With r2SCAN, we obtain for Au2GaSb [R3m] a free-carrier plasma frequency of 7.05 eV, a root-mean-square Fermi velocity of 10.8 ×10⁵ m/s, a ρλ of 11.1 ×10⁻¹⁶ Ω m², a lowest plasma frequency ωp of 6.64 eV, a maximum Drude plasma frequency of 7.25 eV and a resistivity–mean free path product along the best axis of 10.6 ×10⁻¹⁶ Ω m². Calculations on AgAuTe2 [C2/m] with r2SCAN+rVV10 yield a free-carrier plasma frequency of 5.03 eV, a root-mean-square Fermi velocity of 8.09 ×10⁵ m/s, a ρλ of 16.5 ×10⁻¹⁶ Ω m², a lowest plasma frequency ωp of 3.18 eV, a maximum Drude plasma frequency of 5.87 eV and a resistivity–mean free path product along the best axis of 12.5 ×10⁻¹⁶ Ω m². With r2SCAN, we obtain for ordered Sc3In0.75Al0.25 [P4/mmm] a free-carrier plasma frequency of 2.52 eV, a root-mean-square Fermi velocity of 3.02 ×10⁵ m/s, a ρλ of 25.4 ×10⁻¹⁶ Ω m², a lowest plasma frequency ωp of 2.36 eV, a maximum Drude plasma frequency of 2.60 eV and a resistivity–mean free path product along the best axis of 23.8 ×10⁻¹⁶ Ω m². With r2SCAN, we obtain for NiIr2 [C2/m] a free-carrier plasma frequency of 3.88 eV, a root-mean-square Fermi velocity of 2.53 ×10⁵ m/s, a ρλ of 9.22 ×10⁻¹⁶ Ω m², a lowest plasma frequency ωp of 3.15 eV, a maximum Drude plasma frequency of 4.96 eV and a resistivity–mean free path product along the best axis of 5.90 ×10⁻¹⁶ Ω m². Calculations on Fe7Pt6 [R-3m] with r2SCAN yield a free-carrier plasma frequency of 4.23 eV, a root-mean-square Fermi velocity of 4.22 ×10⁵ m/s, a ρλ of 14.7 ×10⁻¹⁶ Ω m², a lowest plasma frequency ωp of 3.71 eV, a maximum Drude plasma frequency of 4.46 eV and a resistivity–mean free path product along the best axis of 12.8 ×10⁻¹⁶ Ω m². Calculations on Mn3Al4 [C2/m] with r2SCAN yield a free-carrier plasma frequency of 3.12 eV, a root-mean-square Fermi velocity of 3.20 ×10⁵ m/s, a ρλ of 18.1 ×10⁻¹⁶ Ω m², a lowest plasma frequency ωp of 2.19 eV, a maximum Drude plasma frequency of 3.89 eV and a resistivity–mean free path product along the best axis of 12.3 ×10⁻¹⁶ Ω m². With r2SCAN, we obtain for La2ScMg5 [I4/mmm] a free-carrier plasma frequency of 3.11 eV, a root-mean-square Fermi velocity of 3.38 ×10⁵ m/s, a ρλ of 18.8 ×10⁻¹⁶ Ω m², a lowest plasma frequency ωp of 2.44 eV, a maximum Drude plasma frequency of 3.39 eV and a resistivity–mean free path product along the best axis of 16.6 ×10⁻¹⁶ Ω m². Calculations on Mn4Pd5Cu [Pmmm] with r2SCAN yield a free-carrier plasma frequency of 3.20 eV, a root-mean-square Fermi velocity of 5.80 ×10⁵ m/s, a ρλ of 30.3 ×10⁻¹⁶ Ω m², a lowest plasma frequency ωp of 2.90 eV, a maximum Drude plasma frequency of 3.56 eV and a resistivity–mean free path product along the best axis of 26.4 ×10⁻¹⁶ Ω m². With r2SCAN, we obtain for MgHfNiIr [F-43m] a free-carrier plasma frequency of 5.59 eV, a root-mean-square Fermi velocity of 6.04 ×10⁵ m/s and a ρλ of 9.88 ×10⁻¹⁶ Ω m². With r2SCAN, we obtain for La2RhAg [P21/m] a free-carrier plasma frequency of 3.35 eV, a root-mean-square Fermi velocity of 4.01 ×10⁵ m/s, a ρλ of 19.0 ×10⁻¹⁶ Ω m², a lowest plasma frequency ωp of 2.87 eV, a maximum Drude plasma frequency of 4.03 eV and a resistivity–mean free path product along the best axis of 13.7 ×10⁻¹⁶ Ω m². Calculations on ScCo2SiC [Cmcm] with r2SCAN yield a free-carrier plasma frequency of 3.12 eV, a root-mean-square Fermi velocity of 3.88 ×10⁵ m/s, a ρλ of 20.6 ×10⁻¹⁶ Ω m², a lowest plasma frequency ωp of 2.80 eV, a maximum Drude plasma frequency of 3.50 eV and a resistivity–mean free path product along the best axis of 17.1 ×10⁻¹⁶ Ω m². Calculations on ScZr2In3 [Cmmm] with r2SCAN yield a free-carrier plasma frequency of 4.09 eV, a root-mean-square Fermi velocity of 5.25 ×10⁵ m/s, a ρλ of 16.2 ×10⁻¹⁶ Ω m², a lowest plasma frequency ωp of 3.37 eV, a maximum Drude plasma frequency of 4.46 eV and a resistivity–mean free path product along the best axis of 14.0 ×10⁻¹⁶ Ω m². Calculations on Mg3Pt4B3 [I-43d] with r2SCAN yield a free-carrier plasma frequency of 3.33 eV, a root-mean-square Fermi velocity of 6.59 ×10⁵ m/s and a ρλ of 30.6 ×10⁻¹⁶ Ω m². Calculations on Ni3Au2Ga2 [R-3m] with r2SCAN yield a free-carrier plasma frequency of 5.65 eV, a root-mean-square Fermi velocity of 5.63 ×10⁵ m/s, a ρλ of 8.93 ×10⁻¹⁶ Ω m², a lowest plasma frequency ωp of 5.20 eV, a maximum Drude plasma frequency of 5.86 eV and a resistivity–mean free path product along the best axis of 8.52 ×10⁻¹⁶ Ω m². With r2SCAN, we obtain for HfPd9Ga2 [P4/mmm] a free-carrier plasma frequency of 3.47 eV, a root-mean-square Fermi velocity of 3.48 ×10⁵ m/s, a ρλ of 16.9 ×10⁻¹⁶ Ω m², a lowest plasma frequency ωp of 2.93 eV, a maximum Drude plasma frequency of 3.71 eV and a resistivity–mean free path product along the best axis of 16.1 ×10⁻¹⁶ Ω m². With r2SCAN, we obtain for Cr2PdAu6 [C2/m] a free-carrier plasma frequency of 4.17 eV, a root-mean-square Fermi velocity of 6.10 ×10⁵ m/s, a ρλ of 18.6 ×10⁻¹⁶ Ω m², a lowest plasma frequency ωp of 3.60 eV, a maximum Drude plasma frequency of 4.53 eV and a resistivity–mean free path product along the best axis of 16.6 ×10⁻¹⁶ Ω m².